Computed values

Sc₃GeTe₂ (C2/c), Si at the Ge position (Si_Ge), 1 in every 6 substituted | DFT-PBEsol | density of states N(E) averaged over approximately EF ± 0.4 eV: 0.386 states/eV per atom
Sr₂P(110) surface (Fd3̄m), film 11.0 angstroms in thickness | DFT-HSE06 (remark: doubtful: it includes the strain energy of another functional's geometry) | surface energy: 0.66 J m⁻²
NiAgCu₂(112̄0) surface (R3m), film 6.6 angstroms in thickness | DFT-r2SCAN | surface energy: 1.45 J m⁻²
Au₃Ag₄ (Immm) | DFT-PBEsol | frequency of the lowest Γ-point optical mode (negative values denote imaginary frequencies): 37.92 cm⁻¹
CoAl₅ (I4/mcm), Fe at the Co position (Fe_Co), 1 in every 4 substituted | DFT-PBEsol | substitution energy: 0.43 eV
CoAg (P3̄m1), Pd at the Ag position (Pd_Ag), 1 in every 18 substituted | DFT-PBEsol | length of lattice vector a: 2.687 angstrom | cell length c: 8.727 angstrom | average bond length at the dopant site (12 nearest neighbors): 2.742 angstrom | ΔV/V (per-atom volumes): -0.487 %
In2AlGaP2As2 (P2) | DFT-HSE06 | crystallographic density Dx: 4.628 g/cm³ | average nearest-neighbour interatomic distance: 2.455 angstrom | length of lattice vector a: 5.767 angstrom | b lattice parameter: 5.770 angstrom | cell length c: 5.803 angstrom | lattice parameter β (conventional cell): 90.00 deg
CdHgZn₂S₄ (P4̄2m) | DFT-r2SCAN | length of lattice vector a: 5.598 angstrom | cell length c: 5.733 angstrom
Sr2HgP2 (Cmc21), Na substituting for Sr (5-fold site), 12.5% Na | DFT-HSE06 | calculated largest energy gap near the Fermi level: 1.010 eV | calculated gap between the highest occupied and lowest unoccupied levels: 0.000 eV
Ta₂TiPt₂Se₁₀ (Cm), atomically thin sheet, 1-layer slab | DFT (LDA) | work function: 5.28 eV
GaAl3B2As6 (P3m1), C substituting for As (site 6 of 6), 1 in 18 | PET-OMAD-S+D3(BJ) (machine-learned potential) | substitution energy: 0.93 eV
CsNa₂H₃(100) surface (Immm), film 8.2 angstroms in thickness | DFT-r2SCAN | electron affinity χ: 0.49 eV
Hf₄C₂SbTe (P6̄m2), B at the C position (B_C), 1 in every 8 substituted | PET-MAD-S 1.6 (machine-learned potential) | substitution energy: 0.45 eV
MgScGaSe4 (P222) | DFT-r2SCAN | transverse acoustic velocity vT in polycrystalline form: 1.773 km s⁻¹ | Debye temperature from elastic constants: 196.7 K
Na₂ZnPH(010) surface (P2₁/m), film 9.9 angstroms in thickness | vdW-DF3-opt1 | electron affinity χ: 2.55 eV
Ag₂AsSe₃ (Imm2) | DFT-PBEsol | density of states N(E) averaged over approximately EF ± 0.2 eV: 0.439 states/eV per atom
AgNCO (P2₁/m), Br at the O position (Br_O), 1 in every 8 substituted | HSE06+D3(BJ) (remark: doubtful: it includes the strain energy of another functional's geometry) | substitution energy: 0.91 eV
TaMoO₄(100) surface (Cmmm), film 13.9 angstroms in thickness | DFT-r2SCAN | work function: 4.30 eV
Zr2MoN3 (C2/m), neutral N vacancy (site 2 of 4), 36-atom cell, from the pure elements | DFT-HSE06 (remark: doubtful: it includes the strain energy of another functional's geometry) | energy of formation: 2.62 eV
CrB-type LaGa (Cmcm) | DFT-r2SCAN | density of states N(E) averaged over approximately EF ± 0.2 eV: 0.765 states/eV per atom | mean carrier speed at the Fermi energy: 2.264 10⁵ m/s
Ca₅Ag(110) surface (P4/mmm), film 10.7 angstroms in thickness | HISS+SOC | work function: 2.83 eV
HgAlGaTe₂Se₂ (P1) | PET-OMAD-S (machine-learned potential) | isotropic shear modulus μ (Hill approximation): 17.50 GPa | isotropic Young's modulus in the Voigt–Reuss–Hill (VRH) scheme: 44.24 GPa | maximum zone-centre vibrational frequency of the computational cell: 353.4 cm⁻¹ | formation energy referenced to the P1 phases of HgGa₂Te₂Se₂ and HgAl₂Te₂Se₂: 3.970 meV atom⁻¹ | Poisson's ratio (Voigt–Reuss–Hill average): 0.264 | polycrystalline P-wave velocity: 3.036 km s⁻¹
LaCO (C2/m) | HSE06@PBE | calculated minimum direct band gap: 4.684 eV
BaSrBiF₂(100) surface (I4mm), film 8.2 angstroms in thickness | DFT-PBEsol (remark: doubtful) | density of states N(E) averaged over approximately EF ± 0.2 eV: 0.343 states/eV per atom
TaWCo4 (P63mc), (10-10) surface, 12.1 Å film | DFT-PBEsol | work function: 4.48 eV
Cu₂Te (copper(I) telluride) (Cmcm), atomically thin sheet, 2 layers thick | rVV10 | cleaving energy: 0.72 J m⁻²
Y₃RhPd₂In₂Sn (Amm2) | PET-OMat-S (machine-learned potential) (remark: without LO-TO splitting) | highest optical phonon frequency at Γ: 178 cm⁻¹
Y₈Ge₅Sn (I4̄), As at the Ge position (As_Ge) (site 1 of 2), 1 in every 10 substituted | MACE-MPA-0 (machine-learned potential) | substitution energy: -1.13 eV
SrPd₂In(112̄0) surface (R3̄m), film 11.5 angstroms in thickness | DFT-HSE06 | work function: 3.55 eV
K₃BAs₂(110) surface (C2/c), film 6.3 angstroms in thickness | DFT-r2SCAN | surface energy: 0.26 J m⁻²
Hf₃TiS₄Se₄, atomically thin sheet | DFT-PBEsol | calculated gap between the highest occupied and lowest unoccupied levels: 0.193 eV
TiNb₁₀(001) surface (C2/m), film 12.3 angstroms in thickness | DFT-r2SCAN | average nearest-neighbour interatomic distance: 2.720 angstrom | film thickness t from the outermost nuclear positions: 11.36 angstrom | shortest nearest-neighbor distance: 2.608 angstrom